Simulation summary

Crystal; System; Method; Remark; Result
OH-terminated amorphous SiO2 (4.1 OH nm⁻²); "band of the rock of CH3 bonded to N (the 2nd highest in wavenumber of 3 such; 3 modes per cell) at the reacting site before the step O-H* + O-Hf(C5H5)(NMe2)2* → (O)2Hf(C5H5)(NMe2)* + HNMe2 (earlier: HfCp(NMe2)3 binds at O-H and loses NMe2 as HNMe2), A_cell = 1.5 nm²"; DFT (PBEsol); "such values missed their lab check in r2SCAN+rVV10; one small patch, and a learned potential made the glass"; harmonic wavenumber (intensity-weighted mean) 1148 cm-1
Si(100)-2×1 saturated with one NH2 and one H per dimer (NH2 groups aligned on one side of the row); band of the antisymmetric N-H stretch of weakly hydrogen-bonded NH2 bonded to Si (one mode per cell) at the reacting site after the step N-H* + MoO2Cl2 → N-MoO2Cl* + HCl, A_cell = 1.2 nm²; rev-vdW-DF2; the product may have lower forms; harmonic wavenumber 3505 cm-1
(0001) surface of β-Si3N4 bearing 6.0 NH2 and 6.0 NH per square nanometer; "band of the antisymmetric deformation of CH3 bonded to C (mixed with the umbrella of CH3 bonded to O; antisymmetric deformation of CH3 bonded to O; 5 modes per cell) at the reacting site after the step N-H* + Hf(MeCp)2Me(OMe) → N-Hf(MeCp)2(OMe)* + CH4, A_cell = 1.5 nm²"; DFT (PBEsol); "such values missed their lab check in r2SCAN+rVV10; the product may have lower forms"; harmonic wavenumber (intensity-weighted mean) 1407 cm-1
hydroxylated monoclinic HfO2(-111), with 2.3 terminal OH and 2.3 bridging OH per nm²; band of the O-H stretch of hydrogen-bonded OH bonded to two Hf (2 modes per cell) at the reacting site before the step O-H* + MoO2Cl2 → O-MoO2Cl* + HCl, 1.3 nm² cell; rev-vdW-DF2; such values missed their lab check in r2SCAN+rVV10; harmonic wavenumber (intensity-weighted mean) 2947 cm-1